We ran r2SCAN+SOC on monoclinic LaYTl2Te4 in P2/m and found that its energy of formation is -1.27 eV per atom. We ran DFT-r2SCAN on tetragonal Ti4WCu3 in P4/mmm and found that its energy of formation is -0.07 eV per atom. When MgTaCu2 in P4/mmm is calculated with DFT-PBEsol, the energy of formation is 0.04 eV per atom. We ran rev-vdW-DF2 on orthorhombic Pb5Ge2Si3 in Imm2 (remark: doubtful: it includes the strain energy of another functional's geometry) and found that its energy of formation is 0.34 eV per atom. When orthorhombic Sc3Hf2AlRh6 in Immm is calculated with optB88-vdW (remark: doubtful: it includes the strain energy of another functional's geometry), the energy of formation is -1.01 eV per atom. When tetragonal CuSnAs2 in I-42d is calculated with DFT-HSE06, the energy of formation is 0.00 eV per atom. When Ba2CdIn in Fm-3m is calculated with SCAN+rVV10, the energy of formation is -0.50 eV per atom. When Ge3Si6C in R3m is calculated with DFT-r2SCAN, the energy of formation is 0.22 eV per atom. We ran DFT-PBEsol on rhombohedral Sc2Bi3Sb3S12 in R3 and found that its energy of formation is -0.70 eV per atom. We ran DFT-PBEsol on orthorhombic MgRuGa in Cmcm and found that its energy of formation is -0.22 eV per atom. When C40 VSi2 in P6422 is calculated with DFT (LDA) (remark: doubtful: it includes the strain energy of another functional's geometry), the energy of formation is -0.57 eV per atom. In the lab, it shows a formation enthalpy of -125.6 kJ/mol (hexagonal). When MoP in Cmcm is calculated with rev-vdW-DF2 (remark: doubtful: it includes the strain energy of another functional's geometry), the energy of formation is -0.38 eV per atom.